Calculated properties

Calculations on Li2CdGeO4 (I-42m, No. 121) with G₀W₀@r²SCAN (with r²SCAN's spin-orbit coupling added) yield a calculated minimum direct band gap (G0W0+SOC) of 4.91 eV and a calculated energy difference between the lowest direct and fundamental quasiparticle gaps (G₀W₀ including spin–orbit coupling) of 0.19 eV.
Calculations on KAgO2 (Cmcm, No. 63) with G₀W₀@r²SCAN (with r²SCAN's spin-orbit coupling added) yield a calculated minimum direct band gap (G0W0+SOC) of 3.61 eV and a calculated energy difference between the lowest direct and fundamental quasiparticle gaps (G₀W₀ including spin–orbit coupling) of 0.34 eV.
Calculations on Ca2Sn2S3I2 (P-3m1) with G₀W₀@r²SCAN (with r²SCAN's spin-orbit coupling added) yield a calculated minimum direct band gap (G0W0+SOC) of 1.50 eV and a calculated energy difference between the lowest direct and fundamental quasiparticle gaps (G₀W₀ including spin–orbit coupling) of 0.00 eV.
With G₀W₀@r²SCAN (without spin-orbit coupling, for such light atoms), we obtain for Li5NCl2 (R-3m, No. 166) a calculated minimum direct band gap (G0W0+SOC) of 4.05 eV and a calculated energy difference between the lowest direct and fundamental quasiparticle gaps (G₀W₀ including spin–orbit coupling) of 0.10 eV.